Crystal, Symmetry, Case, Theory, Remark, Result
MoP, P-6m2, "free-standing 1.13 nm thick (11-20) film, 7 atomic layers, with 5.6 H atoms/nm² adsorbed in an ordered layer on the top face, 300 K, current along [1-100]", r²SCAN, "not checked against measurements; magnetic here, unlike the bulk, perhaps spuriously; functionals differ widely on its moments", conductance per unit width in the ballistic limit 3.65 G₀/nm; ballistic conductance per unit cross-sectional area 0.250 ×10¹⁵ S/m²; ballistic conductance per unit area relative to bulk 0.421; (σ/τ)/(σ/τ)_bulk at equal constant τ 0.199; relative contribution of the majority spin channel to the total ballistic conductance 51 %; ballistic conductance relative to the clean film along the same crystal direction 0.840
Si vacancy (V_Si) near the interface of a coherent Si₀.₅Ge₀.₅ film on Si(001), -, 3.4 Å into the Si from interface 1, HSE, one site in one model; the defect moves or rebonds away from this site; this method missed its lab check, energy of the 0/-1 transition level relative to the valence-band edge of Si₀.₅Ge₀.₅ 0.23 eV; energy of the -1/-2 transition level relative to the valence-band edge of Si₀.₅Ge₀.₅ 0.34 eV
ZrO₂:Be (3.12 cat%) in the monoclinic P21/c phase with compensating V_O on 1.56% of sites, -, "clamped to the polar phase's (111) plane at +2% biaxial strain, in its own lowest orientation, one quasi-random Zr31BeO63 cell", GGA-PBEsol, not checked against measurements, relative energy (polar Pca2_1 film = 0) -26.7 meV per formula unit
"hydroxylated monoclinic HfO2(-111), with 2.3 terminal OH and 2.3 bridging OH per nm²", -, "Cl atom (bonded to Hf of the surface) of intact adsorbed SiH3Cl, coverage 0.76 per nm²", PBEsol ΔSCF on r²SCAN+rVV10 geometries, "not checked against measurements; partly dissociated, with a bond stretched by over 18%; at best metastable, as a reacted form is lower", Cl 2p3/2 XPS chemical shift referenced to the Cl atom bonded to Si in the free SiH₃Cl molecule -2.85 eV
perovskite CaTiO3 with 1 Na for Ca and 1 F for O in 8 formula units, -, "lowest arrangement found, stress-free, space group Pm, pseudocubic axes a ≤ b ≤ c", r²SCAN+rVV10, not checked against measurements, a-axis length 3.800 angstrom; cell parameter along the b axis 3.815 angstrom; c 3.818 angstrom; V_cell/Z 55.35 Å^3
bulk BP (F-43m) in which 1.56% of the phosphorus sites are occupied by germanium (impurity density 6.7×10²⁰ cm⁻³), -, "periodic array of neutral dopants, at the undoped r2SCAN lattice, no spin-orbit coupling", TASK on r²SCAN geometries, not checked against measurements, doping-induced shift of the lowest VBM-derived level -0.789 eV; share of the valence-band-edge spectral weight in the lowest split level 7 %; shift caused by doping in the second lowest of the levels split from the top of the valence band 0.133 eV; SW of the 2nd-lowest VBM sublevel 92 %
HfZrO4, Pc, "F on O's site next to Ti on Hf's site, polar orthorhombic phase, Hf and Zr in alternate (001) planes, charge -1, spin 1, on the O site with 2 Hf and 1 Zr at a mean 2.11 Å, about C1 symmetry, nucleus: Zr with 7 O at 2.05 to 2.26 Å, 3.89 Å from the atom with the most spin", r²SCAN on HSE06 geometries, -, Voronoi spin population of the atom 0.009 electrons
short-circuited Ti(0001)/Pca2_1-Hf₀.₅Zr₀.₅O₂(001)/Ti(0001) heterostructure, -, "8 cation planes thick, ordered alloy, hcp Ti strained to fit the film, abrupt single-domain model, polarization counted from cubic fluorite, at the interface that the polarization points away from", r²SCAN+rVV10, not checked against measurements; the film became distorted at an interface, distance between the film's outermost cation plane and the first electrode plane 2.74 angstrom; corrugation of the electrode plane nearest the film 0.31 angstrom; electrode Bader charge (half nearest the interface) 6.20 e/nm²; mean QTAIM charge of the outermost O atoms in the film -1.40 e; signed distance from the film's outermost cation plane to its outermost oxygen atom (outward positive) 1.69 angstrom
SiH3Cl adsorbed on Ni-terminated δ-Ni2Si(100) (axes b < a < c) precovered with 2.9 CH2CHCH2 per nm², -, 1.05 nm² cell, r²SCAN+rVV10//rev-vdW-DF2, "the same calculation in rev-vdW-DF2 missed its lab check on clean surfaces; the layer rearranges into a higher form than its reference, and a lower one may exist; it may split as it lands", "change in adsorbate binding energy from the clean surface (positive = weakened, negative = strengthened) 0.95 eV"
terbium-doped tetragonal ZrO₂ (space group P42/nmc) with Tb on 18.8% of its cation sites and compensating vacancies on 4.69% of its O sites, -, "stress-free, one quasi-random Zr26Tb6O61 cell", r²SCAN+rVV10, "not checked against measurements; the tetragonal cell is distorted, and is tetragonal only on average; nearer to cubic than to tetragonal", "isotropic aggregate bulk modulus, (K_V + K_R)/2 188 GPa; Hill-averaged shear modulus 65 GPa"
HfSiO4, I41/amd, "P on Si's site next to interstitial H, charge -1, spin 1/2, about C1 symmetry, nucleus: Hf with 8 O at 2.09 to 2.33 Å, 3.76 Å from the atom with the most spin", HSE, this charge is never the stable one; the isotropic part lacks core polarization, Hf-177 isotropic HFCC 13.5 MHz; ¹⁷⁷Hf anisotropic hyperfine parameter b (A∥ = a + 2b) 1.49 MHz
BN, F-43m, "N on B's site, charge +1, spin 1/2, about C3v symmetry, nucleus: B with 4 N at 1.54 to 1.57 Å, 4.22 Å from the atom with the most spin, mean of 3 alike", r²SCAN on HSE06 geometries, -, e²qQ/h for ¹¹B 0.59 MHz; Voronoi spin population of the atom 0.006 electrons
amorphous La₂O₃ film on amorphous HfO₂, -, O atom (bonded to 3 La at 2.31 to 2.36 Å; 3.9 Å from the defect's centre; 6.3 Å into the amorphous La2O3 from the interface) at an O vacancy (charge +2; 3.5 Å into the amorphous La2O3 from the interface) in a stack, PBEsol ΔSCF on HSE06 geometries, atoms' shifts narrowly missed their lab check; one small model of the interface; includes a wider rearrangement of the stack, "O 1s binding energy shift with respect to the same atom without the defect 0.22 eV; O 1s binding-energy shift excluding final-state screening, vs. the same atom with no defect 0.24 eV; core-hole screening contribution to the O 1s shift with respect to the same atom in the absence of the defect -0.02 eV"
cubic molybdenum (Mo), Im-3m, "decohesion at a (100) layer of selenium atoms substituting for molybdenum, 2.52 Se per nm² or 1 per 4 primitive cells of the plane, neutral cell, cut between atomic planes 1.58 Å apart", RPBE on rescaled r²SCAN geometries, not checked against measurements; may be of another magnetic state, relaxed cleavage energy (sum over both faces) 4.80 J m-2
O vacancy decorated with a single H in a-In-Ga-Sn-Zn-O (In:Ga:Sn:Zn = 2:1:1:2), -, "charge +1, with H bonded to Zn at 1.66 Å, Ga at 1.74 Å, and 2.70 Å from the nearest O", r²SCAN, a learned potential made the glass; this method's wavenumbers just missed their lab check, largest harmonic wavenumber of the hydrogen vibrations 1551 1/cm; Bader charge on H -0.47 e
tetragonal Ru-Al compound Ru₂Al₃, I4/mmm, "Zr diffusion by exchange with a vacancy, starting from Zr on Ru's site and a vacancy of Ru, whose lowest pair has Zr moved to Al's site", PBEsol on r²SCAN geometries, not checked against measurements; the host rearranges differently round the pair and the lone vacancy, "E_b(solute–vacancy), with E_b > 0 for attraction 0.22 eV"
polar orthorhombic Hf₀.₅Zr₀.₅O₂ (space group Pca2_1) with 9.38% of the cations replaced by Sc and 9.38% by V, -, "stress-free, one quasi-random Hf13Zr13Sc3V3O64 cell", DFT-LDA, "not checked against measurements; uncertain, as one strain is very soft", "isotropic aggregate bulk modulus, (K_V + K_R)/2 167 GPa; Hill-averaged shear modulus 81 GPa"
amorphous ternary oxide containing indium and gallium in a mole ratio of 1 to 5, -, "O atom (bonded to 2 In and 2 Ga at 1.89 to 2.57 Å), defect-free, quenched sample 7", LAK on r²SCAN geometries, such values missed their lab check; a learned potential made the glass, C_Q(¹⁷O) -4.80 MHz
wurtzite ZnO, P63mc, "Na on Zn's site next to interstitial Li, charge 0, atom: O with 1 Li at 1.87 Å, 3 Zn at 1.97 to 1.99 Å and 1 Na at 2.25 Å, 1.9 Å from the defect", PBEsol ΔSCF on r²SCAN geometries, such values missed their lab check, O 1s BE shift vs. pristine crystal -0.28 eV
reaction AlH3(N(CH3)3)* → AlH3* + N(CH3)3* on Al/Ni-terminated NiAl(110) precovered with 3.7 (Cp) per nm², -, 1.64 nm² cell, rev-vdW-DF2, "this method missed its lab check on clean surfaces' barriers; the layer rearranges into a higher form than its reference, and a lower one may exist; only an estimate, as no saddle converged", barrier height from the adsorbed reactant to the transition state 0.82 eV
"thermal ALD of CuAl2 on Al-terminated θ-CuAl2(001) from Cu(P(CH3)3)(acac), then Al(N(CH3)2)3, then H2", -, "doses: 10 Pa for 2 s then 100 Pa for 10 s then 100 Pa for 10 s, with 5 s purges, acac: acetylacetonate", a mean-field microkinetic model on rev-vdW-DF2 (worse than guessing on published processes), "this model missed its lab check; the precursor already loosens a ligand as it lands; the model has no sink for the precursor's carbon, so any that stays limits growth; saturation is unsure, as dense layers rebuild the surface; no growth of CuAl2, with solid Al2O3 favoured; that may be false, as this functional puts deposition too far uphill; not yet steady", net Al gain per ALD cycle at a substrate temperature of 400 °C 0.015 atoms/nm²
cubic magnesium oxide (MgO), Fm-3m, "lattice O atom given an initial recoil energy, bonded to 6 Mg, 184-atom cell at 0 K, kicked along [0.63 1 -0.58], 40° from pointing at a bonded neighbour, on a line that passes 0.9 Å from the Mg atom 3.5 Å ahead", r²SCAN molecular dynamics, -, maximum PKA displacement at a recoil energy of 35.7 eV 2.69 angstrom; maximum PKA displacement at a recoil energy of 42.8 eV 3.71 angstrom; maximum PKA displacement at a recoil energy of 51.4 eV 3.52 angstrom; maximum PKA displacement at a recoil energy of 61.6 eV 4.00 angstrom; maximum PKA displacement at a recoil energy of 74 eV 5.13 angstrom; maximum PKA displacement at a recoil energy of 81 eV 5.77 angstrom
α-quartz SiO2(10-10) with 7.6 vicinal silanols per nm², -, "etch step (*O)2SiF2 + H2O(g) → (*O)SiF2(OH) + *OH (H2O breaking the Si-O back bond; once the site has reacted with 1 HF), 1.31 nm² cell", r²SCAN+rVV10, charges from the smooth valence density, q_Bader(reacting Si) at the TS 3.27 e; q_Bader(reacting H) at the TS 0.67 e
decomposition of HCHO* into HCO* and H* over Ru(0001) with MeCp preadsorbed at 1.9 × 10¹⁴ cm⁻², -, 1.59 nm² cell, r²SCAN+rVV10//rev-vdW-DF2, the same calculation in rev-vdW-DF2 missed its lab check on clean surfaces' barriers, barrier height from the adsorbed reactant to the transition state 0.19 eV